crystal; space group; system; method; remark; result
SiY; Cmcm; yttrium vacancy; r2SCAN meta-GGA; "this method missed its lab check on diffusion in compounds; a lower path may exist"; "migration barrier (along b) 2.62 eV; activation energy of diffusion, formation plus migration (along b, stoichiometric crystal at 300 °C) 4.70 eV"
HBr attack on a GaCl2(H2O)-AsH2 cluster representing GaAs with Ga–As bond rupture in aqueous medium; -; 3 extra explicit H2O, [preassociated etchant] = 1 M, via initial coordination of the entering group to the metal; PBE0-D3(BJ)/SMD//B3LYP-D4; "this method missed its lab check; in ωB97M-V/SMD it lies below a neighboring minimum, so is no barrier from that side; includes the metal's uptake of water; the metal may hold too few waters"; Gibbs energy of the third transition state relative to the separated reactants (Ga-As breaks, 25 °C) 11.3 kJ/mol
O_i in the asymmetric Σ23 (40.5°) (5 -14 3)/(-5 -13 6) GB, bcc Mo; -; ML-potential energy ranking 73 of 86 (1 = lowest energy), solute loading 0.66 atoms per nm²; RPBE; "not checked against measurements; it moved off that site as it relaxed"; segregation energy from its most stable site in bulk Mo (negative if bound) -1.14 eV
amorphous SiO2 with 4.1×10¹⁴ OH/cm²; -; "tetraisopropoxohafnium adsorbed on a full inhibitor layer of bis(dimethylamino)dimethylsilane (bound by SiMe2(NMe2)2 + H* → SiC4H12N* + C2H7N; 2.1 per nm²), less one molecule per cell,, 1.45 nm² supercell, gas pressure 10 Pa"; transition-state theory on ωB97M-V//r²SCAN+rVV10; "not checked against measurements; crowded by its periodic images; one patch of a glass that a learned potential made; the reference layer relaxed to a lower form; the slab has a lower form; with estimated vibrations"; log10 of the equilibrium fractional coverage by the intact molecule, ignoring reactions (250 °C) -4.2
3C-CSi; -; carbon-site cadmium; r2SCAN meta-GGA; this charge state isn't settled; "distance from the Cd atom to its nearest neighbour, Si (charge +2) 2.36 Å; displacement of the Cd atom from the lattice site (charge +2) 0.39 Å; distance from the Cd atom to its nearest neighbour, Si (charge +1) 2.29 Å; displacement of the Cd atom from the lattice site (charge +1) 0.01 Å; distance from the Cd atom to its nearest neighbour, Si (charge 0) 2.29 Å; displacement of the Cd atom from the lattice site (charge 0) 0.07 Å"
molecule of O2 occupying an interstice in an amorphous oxide of In and Zn in the atomic ratio 2:1; -; site next to a void, relaxing at q = 0 to triplet O2 with one O–In bond of 2.56 Å and no metal bond on the other O; HSE06 (relaxed in HSE06); "a learned potential made the glass; not checked against measurements, and a related check on crystals missed; one site in one model"; "transition level below conduction band (0/-2) 0.36 eV; transition level below conduction band (0/-1) 0.21 eV; transition level below conduction band (-1/-2) 0.52 eV"
the gas-phase reaction La(NEtMe)3 → La(NEtMe)2 + NEtMe; -; -; a collision-limit estimate on ωB97M-V//PBE0-D3(BJ); not checked against measurements; "log10 of an upper bound on the high-pressure rate constant in s⁻¹ (200 °C) -17.2; log10 of an upper bound on the high-pressure rate constant in s⁻¹ (300 °C) -10.6; log10 of an upper bound on the high-pressure rate constant in s⁻¹ (400 °C) -6.0"
a-InGaZnO4; -; O atom (bonded to 1 Ga and 3 Zn at 1.86 to 2.03 Å), quenched structure 7, no defects; LAK on r²SCAN geometries; "such values missed their lab check; a learned potential made the glass"; quadrupole coupling C_Q of ¹⁷O -2.67 MHz